First-principles data

formula  symmetry  theory  ΔHf [eV atom⁻¹]
Cs4Au7Sn2  R-3m  r²SCAN  -0.43